Simulation summary

Co2Ni2InSb (space group #187), neutral vacant In site (Va_In), periodic cell with 36 atoms / PBEsol+DMFT (remark: not the ground state) / highest long-lived on-site d-electron moment in the paramagnetic (PM) phase: 0.926 μ_B / largest instantaneous d-shell moment m_inst: 1.600 μ_B
Ni8P (space group #139), (101) face, 9.4 Å thick / PBEsol+DMFT / highest long-lived on-site d-electron moment in the paramagnetic (PM) phase: 0.395 μ_B / largest instantaneous d-shell moment m_inst: 1.029 μ_B / quasiparticle mass enhancement: 2.114
RuRhCo (space group #156) / PBEsol+DMFT / highest long-lived on-site d-electron moment in the paramagnetic (PM) phase: 0.601 μ_B / largest instantaneous d-shell moment m_inst: 1.618 μ_B
SrMn2F6 (space group #162), (10-11) face, 3.5 Å thick / PBEsol+DMFT / highest long-lived on-site d-electron moment in the paramagnetic (PM) phase: 4.912 μ_B / largest instantaneous d-shell moment m_inst: 4.921 μ_B
BaAg2VS4 (space group #23), (010) face, 10.5 Å thick / PBEsol+DMFT / highest long-lived on-site d-electron moment in the paramagnetic (PM) phase: 1.994 μ_B / largest instantaneous d-shell moment m_inst: 2.357 μ_B
MoAl5 (space group P6322) / PBEsol+DMFT / highest long-lived on-site d-electron moment in the paramagnetic (PM) phase: 0.057 μ_B / largest instantaneous d-shell moment m_inst: 1.727 μ_B
Na2MoCl4F2 (space group #12) / PBEsol+DMFT / highest long-lived on-site d-electron moment in the paramagnetic (PM) phase: 1.874 μ_B / largest instantaneous d-shell moment m_inst: 2.222 μ_B
Fe3AlGe, (10-11) slab, about 8 Å thick, orientation given in the ordered crystal's axes, with indium in place of the outermost aluminum / PBEsol+DMFT / highest long-lived on-site d-electron moment in the paramagnetic (PM) phase: 1.732 μ_B / largest instantaneous d-shell moment m_inst: 2.290 μ_B
VNi2Ga (space group #225) / PBEsol+DMFT / highest long-lived on-site d-electron moment in the paramagnetic (PM) phase: 0.431 μ_B / largest instantaneous d-shell moment m_inst: 1.926 μ_B / quasiparticle mass enhancement: 1.447
full-Heusler MnCo2Al / PBEsol+DMFT / highest long-lived on-site d-electron moment in the paramagnetic (PM) phase: 3.190 μ_B / largest instantaneous d-shell moment m_inst: 3.423 μ_B
FeZn2Al3Ga3 (space group #189) / PBEsol+DMFT / highest long-lived on-site d-electron moment in the paramagnetic (PM) phase: 0.216 μ_B / largest instantaneous d-shell moment m_inst: 1.621 μ_B / quasiparticle mass enhancement: 1.131
Ir3Co11 (space group #187) / PBEsol+DMFT / highest long-lived on-site d-electron moment in the paramagnetic (PM) phase: 0.800 μ_B / largest instantaneous d-shell moment m_inst: 1.636 μ_B
CrFePt6 (space group #123), Zn replacing Fe (Zn_Fe), 1 out of 4 / PBEsol+DMFT / highest long-lived on-site d-electron moment in the paramagnetic (PM) phase: 3.581 μ_B / largest instantaneous d-shell moment m_inst: 3.813 μ_B
Mo3Co2N (space group #213), neutral vacant N site (Va_N), periodic cell with 24 atoms / PBEsol+DMFT / highest long-lived on-site d-electron moment in the paramagnetic (PM) phase: 0.572 μ_B / largest instantaneous d-shell moment m_inst: 1.769 μ_B
RhIn2 (space group #140) / PBEsol+DMFT / highest long-lived on-site d-electron moment in the paramagnetic (PM) phase: 0.048 μ_B / largest instantaneous d-shell moment m_inst: 1.141 μ_B / quasiparticle mass enhancement: 1.056
Ir2RhCo3 (space group #156), (11-20) face, 3.9 Å thick / PBEsol+DMFT / highest long-lived on-site d-electron moment in the paramagnetic (PM) phase: 1.355 μ_B / largest instantaneous d-shell moment m_inst: 1.816 μ_B / quasiparticle mass enhancement: 2.792
2H-MoSe2, Na replacing Mo (Na_Mo), 1 out of 8 / PBEsol+DMFT / highest long-lived on-site d-electron moment in the paramagnetic (PM) phase: 0.411 μ_B / largest instantaneous d-shell moment m_inst: 1.803 μ_B
wolframite-type ScNbO4 / PBEsol+DMFT / highest long-lived on-site d-electron moment in the paramagnetic (PM) phase: 0.000 μ_B / largest instantaneous d-shell moment m_inst: 1.352 μ_B
anti-CdI2-type Ti2O, H replacing O (H_O), 1 out of 9 / PBEsol+DMFT / highest long-lived on-site d-electron moment in the paramagnetic (PM) phase: 0.110 μ_B / largest instantaneous d-shell moment m_inst: 1.604 μ_B
V5O12 (space group #1) / PBEsol+DMFT / highest long-lived on-site d-electron moment in the paramagnetic (PM) phase: 0.910 μ_B / largest instantaneous d-shell moment m_inst: 1.611 μ_B
Pb2RuBiO6 (space group #14) / PBEsol+DMFT (remark: not the ground state) / highest long-lived on-site d-electron moment in the paramagnetic (PM) phase: 2.347 μ_B / largest instantaneous d-shell moment m_inst: 2.666 μ_B
FeCu2Al4 (space group #166) / PBEsol+DMFT / highest long-lived on-site d-electron moment in the paramagnetic (PM) phase: 0.398 μ_B / largest instantaneous d-shell moment m_inst: 1.660 μ_B / quasiparticle mass enhancement: 1.361
MgAg2TiSe4 (space group #82), neutral Ag on the Ti site (Ag_Ti), periodic cell with 32 atoms / PBEsol+DMFT / highest long-lived on-site d-electron moment in the paramagnetic (PM) phase: 0.000 μ_B / largest instantaneous d-shell moment m_inst: 1.446 μ_B
hexagonal Mn3Ge (space group P63/mmc), Na substituting for Mn, 1 in 18 / PBEsol+DMFT / highest long-lived on-site d-electron moment in the paramagnetic (PM) phase: 3.447 μ_B / largest instantaneous d-shell moment m_inst: 3.620 μ_B
Pt2Ni5 (space group #139), (001) face, 12.0 Å thick / PBEsol+DMFT / highest long-lived on-site d-electron moment in the paramagnetic (PM) phase: 0.393 μ_B / largest instantaneous d-shell moment m_inst: 1.056 μ_B / quasiparticle mass enhancement: 2.066
ZrCoCu4 (space group #216) / PBEsol+DMFT / highest long-lived on-site d-electron moment in the paramagnetic (PM) phase: 0.871 μ_B / largest instantaneous d-shell moment m_inst: 1.604 μ_B
CoPd3Ni4 (space group #139) / PBEsol+DMFT / highest long-lived on-site d-electron moment in the paramagnetic (PM) phase: 1.765 μ_B / largest instantaneous d-shell moment m_inst: 1.936 μ_B
Cr3Si-type Mo3Al, Mg replacing Al (Mg_Al), 1 out of 8 / PBEsol+DMFT / highest long-lived on-site d-electron moment in the paramagnetic (PM) phase: 0.060 μ_B / largest instantaneous d-shell moment m_inst: 1.760 μ_B
Fe15Co (space group #221) / PBEsol+DMFT / highest long-lived on-site d-electron moment in the paramagnetic (PM) phase: 1.764 μ_B / largest instantaneous d-shell moment m_inst: 2.329 μ_B
TaCoTe5 (space group #63) / PBEsol+DMFT / highest long-lived on-site d-electron moment in the paramagnetic (PM) phase: 0.124 μ_B / largest instantaneous d-shell moment m_inst: 1.320 μ_B / quasiparticle mass enhancement: 1.105
BaFeRhP2 (space group #119), (100) face, 5.8 Å thick / PBEsol+DMFT / highest long-lived on-site d-electron moment in the paramagnetic (PM) phase: 1.820 μ_B / largest instantaneous d-shell moment m_inst: 2.252 μ_B
Ti2VSn2S10 (space group C2/m), sheet, 2 layers / PBEsol+DMFT / highest long-lived on-site d-electron moment in the paramagnetic (PM) phase: 1.056 μ_B / largest instantaneous d-shell moment m_inst: 1.895 μ_B / quasiparticle mass enhancement: 2.496